Compound, Space group, Functional, Result
orthorhombic CuFe2Ge2, #51, r2SCAN, second-order elastic constant C11 281 GPa; second-order elastic constant C12 47.3 GPa; second-order elastic constant C13 43.5 GPa; second-order elastic constant C22 227 GPa; second-order elastic constant C23 73.0 GPa; second-order elastic constant C33 234 GPa
hexagonal Ag2Al3Sr, #191, r2SCAN, second-order elastic constant C11 134 GPa; second-order elastic constant C12 40.1 GPa; second-order elastic constant C13 42.7 GPa; second-order elastic constant C33 166 GPa; second-order elastic constant C44 53.3 GPa
tetragonal CuGe4Pd3Sr2, #115, r2SCAN, second-order elastic constant C11 145 GPa; second-order elastic constant C12 43.0 GPa; second-order elastic constant C13 65.1 GPa; second-order elastic constant C33 115 GPa; second-order elastic constant C44 40.2 GPa; second-order elastic constant C66 26.5 GPa
monoclinic BaLa2O7W, #14, r2SCAN, second-order elastic constant C44 48.6 GPa; second-order elastic constant C55 61.7 GPa; second-order elastic constant C66 66.2 GPa; second-order elastic constant C15 -12.8 GPa; second-order elastic constant C25 -4.2 GPa; second-order elastic constant C35 -13.5 GPa